Computed values

When In₃Se₂S₂ [C2/m, monoclinic] is calculated with BEEF-vdW (remark: doubtful: it includes the strain energy of another functional's geometry), the ΔH_f is -0.49 eV/atom.
When Sr4Al2Ge2BiAs [Pm] is calculated with mBEEF (remark: doubtful: it includes the strain energy of another functional's geometry), the ΔH_f is -0.61 eV/atom.
When MgAgZn2Te4 [Ama2] is calculated with PET-MAD-S 1.6 (machine-learned potential), the ΔH_f is -0.53 eV/atom.
When Mg₂Sc₂Ti [I4/mmm, tetragonal] is calculated with PET-MAD-S 1.6 (machine-learned potential), the ΔH_f is 0.03 eV/atom.
We ran DFT (PBEsol) on TaCu5 [P-62m] and found that its ΔH_f is 0.09 eV/atom.
When ordered In₀.₅Al₀.₅P₀.₅As₀.₅ [Cm, monoclinic] is calculated with DFT (r2SCAN), the ΔH_f is -0.51 eV/atom.
When Fe₂InSi [P4/mmm, tetragonal] is calculated with DFT (PBEsol), the ΔH_f is -0.14 eV/atom.
We ran DFT (r2SCAN) on ordered ZnSiP₁.₅As₀.₅ [C2, monoclinic] and found that its ΔH_f is -0.37 eV/atom.